Sc in place of one Ru atom 0.2 Å below the Ru/Si-terminated CsCl-type RuSi(110) surface was studied in rev-vdW-DF2, where its height of Sc above the clean surface's top atoms equals 0.33 Å, its displacement of Sc from the lattice site equals 0.50 Å, its distance from Sc to the nearest Si equals 2.72 Å, its distance from Sc to the nearest Ru equals 2.97 Å, its Bader charge of Sc equals 1.40 e and its largest displacement of a host atom equals 0.27 Å.